First-principles data

Compound & Symmetry & Method & States at the Fermi level [per eV per atom] \\
\hline
Ag$_3$BiO$_4$ & P$\bar{4}$3n, No. 218 & DFT (r2SCAN) & 0.47 \\